DFT results

r2SCAN with HSE06 band edges gives gallium antimonide (110) contacted by TiRe (remark: this method failed its lab check) an n-type barrier height of 0.26 eV and a p-type barrier height of 0.28 eV. r2SCAN+rVV10 with HSE06 band edges gives a film of tetragonal hafnium dihydride (101) on hexagonal zinc oxide (112̄0) (remark: this method failed a lab check: a barrier's change between two metals on one substrate) an n-type barrier height of -0.02 eV and a p-type barrier height of 2.54 eV. r2SCAN+rVV10 with HSE06 band edges gives P63/mmc Ti3Al(0001) on P212121 ZnO2H2(010) (remark: this method failed a lab check: a barrier's change between two metals on one substrate) an n-type barrier height of 0.77 eV and a p-type barrier height of 4.16 eV. r2SCAN+rVV10 with HSE06 band edges gives Pnma PtSi(100) on Pmc21 ScAlN2(100) [wurtzite (11-20)] (remark: this method failed a lab check: a barrier's change between two metals on one substrate) an n-type barrier height of 2.20 eV and a p-type barrier height of 2.01 eV. r2SCAN with HSE06 band edges predicts that diamond (111) contacted by La₃In (remark: this method failed its lab check) has an n-type barrier height of 3.95 eV and a p-type barrier height of 1.35 eV. r2SCAN with hybrid band edges gives a film of amorphous Al₂Hf₂O₇ on InGaAs₂ (remark: a learned potential made the glass; this method failed its lab check) a conduction band offset (Al₂Hf₂O₇ relative to InGaAs₂) of 3.043 eV and a valence band offset (barrier for holes) of 3.079 eV. r2SCAN with HSE06 band edges gives c-BN (110) contacted by tin (remark: this method failed its lab check) an n-type barrier height of 2.54 eV and a p-type barrier height of 3.24 eV. r2SCAN+rVV10 with HSE06 band edges gives the interface between palladium (001) and calcium zirconate (001) (orthorhombic perovskite structure) an n-type barrier height of 2.54 eV. r2SCAN with HSE06 band edges predicts that YIn on Si(111) (remark: this method failed its lab check) has an n-type barrier height of 0.35 eV and a p-type barrier height of 0.77 eV. r2SCAN with hybrid band edges gives amorphous Hf0.6B0.4O1.8 on 4H-SiC (remark: a learned potential made the glass; this method failed a lab check: barrier for electrons) a conduction band offset (Hf₀.₆B₀.₄O₁.₈ relative to 4H-SiC) of 1.333 eV. r2SCAN with hybrid band edges predicts that a film of amorphous B₀.₆Si₀.₄N₁.₁₃ on 3C-SiC (remark: a learned potential made the glass; this method failed its lab check) has a conduction band offset (B₀.₆Si₀.₄N₁.₁₃ relative to 3C-SiC) of 2.772 eV and a valence band offset (barrier for holes) of -0.095 eV. r2SCAN+rVV10 with HSE06 band edges gives the interface between platinum (111) and lithium fluoride (110) (rock salt structure) an n-type barrier height of 7.39 eV. r2SCAN+rVV10 with HSE06 band edges predicts that P63/mmc Hf(10-11) on P-43m Cu3NbSe4(110) (remark: this method failed a lab check: a barrier's change between two metals on one substrate) has an n-type barrier height of 0.82 eV and a p-type barrier height of 1.32 eV. r2SCAN with HSE06 band edges gives germanium (110) contacted by TiNiGa (remark: this method failed its lab check) an n-type barrier height of 0.42 eV and a p-type barrier height of 0.23 eV. r2SCAN+rVV10 with HSE06 band edges gives a film of cubic iridium (111) on hexagonal boron nitride (0001) (remark: this method failed a lab check: a barrier's change between two metals on one substrate) an n-type barrier height of 3.43 eV and a p-type barrier height of 2.08 eV. r2SCAN with HSE06 band edges predicts that ErH2 on β-Ga2O3(001) (remark: this method failed its lab check; 4f levels left out) has an n-type barrier height of -0.28 eV and a p-type barrier height of 4.46 eV.